Computed values

compound & system & theory & remark & electron injection barrier at the electrode from which the polarization points away [eV] & electron injection barrier at the electrode to which the polarization points [eV] & hole injection barrier at the electrode from which the polarization points away [eV] & depth of the valence-band maximum below the electrode Fermi level (P toward the interface) [eV] \\
\hline
short-circuited SrRuO$_{3}$/PbTiO$_{3}$/SrRuO$_{3}$ (001) capacitor with a tetragonal P4mm film and SrO-terminated electrodes & 25 cation planes thick, ending in TiO2, cubic perovskite SrRuO3 strained to fit the film, abrupt single-domain model & spin-polarized r2SCAN+rVV10 on geometries relaxed without spin & the same calculation in HSE06 missed its lab check; sensitive to spin; carriers spilled into the film in r2SCAN+rVV10, so barriers and fields reflect a pinned band edge, not the interface & 1.53 & -0.30 & 0.43 & 2.26 \\
ferroelectric o-phase (Pca21) Hf$_{0.5}$Zr$_{0.5}$O$_{2}$ (001) layer between two grounded Mo (110) contacts & 8 cation planes thick, ordered alloy, bcc Mo strained to fit the film, abrupt single-domain model, polarization counted from cubic fluorite, with 1 O removed for each outermost cation at its top interface, polarized toward the top interface & RPBE on r2SCAN+rVV10 geometries & the same calculation in HSE06 missed its lab check & 1.27 & 0.37 & 2.84 & 3.75 \\